First-principles data

The reaction B-C + H2O → B-OH + H-C of one molecule with one B-C bond in amorphous SiBCN with 8 at.% H (Si₂₈B₂₄N₅₄C₈H₁₀ model) (at one 1.6 Å bond picked as typical, with the attacked B bonded to 2 N and 1 C, and the leaving C to 4 B at angles of 108°, 118° and 119° to the bond, at the transition state) was studied in r2SCAN+rVV10 (remark: the glass is a bond-switching model), where its partial charge of the attacked boron from Bader analysis equals 2.24 e, its partial charge (Bader) on the leaving C equals -2.32 e, its q_Bader(O of the molecule) equals -1.37 e and its transferred-H Bader charge equals 0.45 e.
Within r2SCAN+rVV10, the reaction B-O + HF → B-F + H-O of one molecule with one B-O bond in amorphous Si₂₈B₆P₄O₇₅ (BPSG, 3 B : 2 P : 14 Si) (at one 1.35 Å bond picked for a low product, with the attacked B bonded to 3 O, and the leaving O to 1 B and 1 Si at an angle of 134° to the bond, at the transition state) (remark: the glass is a bond-switching model; the attacked bond doesn't fully break) is found to have a partial charge of the attacked boron from Bader analysis of 2.44 e, a partial charge (Bader) on the leaving O of -1.54 e, a q_Bader(F of the molecule) of -0.78 e and a transferred-H Bader charge of 0.68 e.